First-principles data

crystal, symmetry, system, functional, remark, energy of hydrolysis to HCl [eV per H₂O]
Rb2CuInCl6, Fm-3m, anion: Cl, r2SCAN+rVV10, -, 0.26
Rb2AgGdCl6, Fm-3m, -, r2SCAN+rVV10, the crystal is unstable, 0.00